formula & symmetry & system & functional & remark & result \\
\hline
BaBiLi (100) surface & P4/nmm & 10.0 Å thick film & r2SCAN & - & ionization energy 3.08 eV \\
Ag$_{3}$La$_{5}$ (110) surface & P4/mmm & 8.0 Å thick film & PBEsol & - & density of states within about 0.2 eV of the Fermi level 1.137 states/eV per atom \\
ClCrS & P3m1 & two-dimensional structure, 1-layer & HLE17 & - & electron affinity 6.66 eV \\
BPt$_{2}$ & - & (010)-oriented film, ~8 Å thick, outermost Pt replaced by Ni & TM & - & work function 4.72 eV \\
Se$_{8}$Sn$_{2}$Zr$_{3}$ & C2/m & - & PBEsol & - & lowest optical phonon at the zone centre (negative if imaginary) 39.98 cm⁻¹ \\
Bi$_{2}$I$_{2}$SSe & - & bromine on the iodine site (Br$_{I}$) (site 2 of 2) in a sheet, on 1 of 12 sublattice sites & r2SCAN+D3(BJ) & doubtful & ionization energy 6.37 eV \\
YAgZrS4 & Imma & - & PET-OMat-S (machine-learned potential) & - & volume 23.9 Å³/atom \\
ordered CaPd$_{2}$Ge$_{1.5}$Si$_{0.5}$ & P-4m2 & neutral antisite germanium on the calcium sublattice (Ge$_{Ca}$), 30-site supercell & PBEsol & - & density of states within about 0.4 eV of the Fermi level 0.454 states/eV per atom \\
AlC$_{2}$Nb$_{4}$Sn & P-6m2 & silicon on the carbon site (Si$_{C}$), on 1 of 8 sublattice sites & BEEF-vdW & - & substitution energy 2.74 eV \\
Al$_{6}$AsNP$_{4}$ & Pm & neutral missing aluminum atom (v$_{Al}$) (site 4 of 6), 48-site supercell & r2SCAN & - & mean outward shift of the defect site's first shell of neighbours -0.151 Å; largest shift of a host atom 0.314 Å \\
Ga$_{4}$MoRh$_{5}$ (101) surface & P4/mmm & 11.3 Å thick film & r2SCAN+rVV10 & - & work function 4.05 eV \\
Ti2WSi2 & P4/mbm & - & HISS & - & density of states within about 0.4 eV of the Fermi level 0.302 states/eV per atom \\